| compound | space group | case | method | result |
|---|---|---|---|---|
| SrCa(O2)2 | C2/m | - | r2SCAN | total magnetic moment per atom 0.00 μB per atom |
| Ra8Sb4O17 | Cm | - | r2SCAN | E_form -2.34 eV/atom |
| CdZn2Te3 | Cc, no. 9 | (3 3 -1) surface | r²SCAN+rVV10 | surface energy 0.41 J m⁻² |
| SrMn4O8 | P21/c | - | HSE06 | bulk modulus calculated with the HSE06 hybrid functional 83 GPa; shear modulus (HSE06) 58 GPa; E (HSE06) 141 GPa; acoustic impedance 27.56 MRayl |